{"formula": "anatase TiO2(001) hydroxylated to 4.7 terminal OH groups/nm²", "case": "Hf atom (bonded to 4 Cl, and to 2 O of the surface) of intact adsorbed HfCl4, adsorbate coverage of 0.78 per nm²", "xc": "HSE06 ΔSCF on r2SCAN+rVV10 geometries", "remark": "its lab check passed, but had no case like this; the real surface's full reconstruction is left out; its calibration, in a metal, may not carry over; less sure for a transition metal in a compound", "core-level Hf 4f7/2 binding energy (from the vacuum level of the adsorbate-free surface, calibrated to one measured line) [eV]": 23.01}